formula, space group, system, method, result
delafossite LaCuO₂, "R3̄m, rhombohedral", -1.6% equibiaxial strain in (101̄0), PBEsol+D3(BJ)-ATM, E(ε) − E(0) 5.728 meV/atom; average in-plane stress (tensile positive) -3.333 GPa
AlInB₈P₆Sb₄, "Pm, monoclinic", under uniaxial strain of -2% in the [010] direction, PBEsol, E(ε) − E(0) 3.870 meV/atom; applied uniaxial stress (σ > 0 for tension) -3.548 GPa